| compound | symmetry | theory | remark | result |
|---|---|---|---|---|
| ErSi on a ZnS(001) substrate | - | r2SCAN with HSE06 band edges | this method failed a lab check: a barrier's change between two contacts on one III–V crystal; this method failed a lab check: a barrier's change between two nitrides or other such compounds on Si or Ge; 4f levels left out | Schottky barrier Φ$_{n}$ 0.896 eV; Schottky barrier Φ$_{p}$ 2.46 eV |
| Rh(110)/cubic ZnS(110) | - | r2SCAN+rVV10 | - | shortest interfacial contact distance 2.21 angstrom; interfacial dipole -0.380 eV |
| HfC(100)/CoSi$_{2}$(111) | - | r2SCAN+rVV10 | - | work per unit area to separate the interface into two free surfaces 2.61 J/m²; shortest interfacial contact distance 1.92 angstrom; Φ(HfC) − Φ(CoSi$_{2}$) -1.01 eV |
| Ge$_{7}$O$_{16}$Pb | Cmmm | derived from HSE06 and from an estimate of the branch point (r2SCAN) | - | shifted BPE referenced to the bottom of the conduction band 0.41 eV |
| hexagonal GaN(10$\bar{1}$0)/Na$_{2}$PtO$_{2}$(011) | - | r2SCAN+rVV10 | - | work per unit area to separate the interface into two free surfaces 1.68 J/m²; shortest interfacial contact distance 2.10 angstrom; interfacial dipole 3.86 eV |
| In(110)/MgSb$_{2}$O$_{6}$(100), fit 2 | - | r2SCAN+rVV10 | - | shortest interfacial contact distance 2.19 angstrom; interfacial dipole -2.25 eV |
| P63/mmc Ta2AlC(0001) on F-43m GaSb(110) | - | r2SCAN+rVV10 | this method failed a lab check: work of separation | work per unit area to separate the interface into two free surfaces 2.72 J/m² |
| Fm-3m CaS(100) on P-4m2 Si3Ge(112) [diamond structure (110)], fit 3 | - | r2SCAN+rVV10 with HSE06 band edges | - | valence band discontinuity ΔE$_{v}$ (positive if higher in CaS) -2.07 eV; conduction band discontinuity ΔE$_{c}$ (positive if higher in CaS) 0.498 eV |
| Re(0001) on CaWO4(001) (scheelite structure) | - | r2SCAN+rVV10 | - | interlayer distance at the interface 1.59 angstrom |
| I41/amd YVO4(100) on I41/amd GdVO4(100) | - | r2SCAN+rVV10 with HSE06 band edges | 4f levels left out | valence band discontinuity ΔE$_{v}$ (positive if higher in YVO$_{4}$) 0.0175 eV; conduction band discontinuity ΔE$_{c}$ (positive if higher in YVO$_{4}$) 0.0119 eV |
| ordered Sn$_{0.875}$Ge$_{0.125}$O$_{2}$ | Immm | DFT (r2SCAN) | - | ρ 6.84 g/cm3; energy relative to competing phases 20 meV per atom; E$_{coh}$ 4.85 eV/atom |
| Cmcm Ta3N5(110) on Pna21 CdP2(100) | - | r2SCAN+rVV10 with HSE06 band edges | - | valence band discontinuity ΔE$_{v}$ (positive if higher in Ta$_{3}$N$_{5}$) -0.981 eV; conduction band discontinuity ΔE$_{c}$ (positive if higher in Ta$_{3}$N$_{5}$) -0.863 eV |